[DFT-PBEsol] InAlGe (No. 194): cell length a = 4.347 Å, c = 8.085 Å, mass per unit volume = 5.382 g/cm³, average nearest-neighbour interatomic distance = 2.747 Å
[DFT-PBE] NiCo2SiGe (No. 187), biaxially strained by +1.5% in the (0001) plane: cell length a = 3.846 Å, c = 4.938 Å, mass per unit volume = 7.277 g/cm³, average nearest-neighbour interatomic distance = 2.360 Å, shortest Ge–neighbor distance in the first coordination shell = 2.469 Å, distance from Ge to its farthest first-shell neighbor = 2.535 Å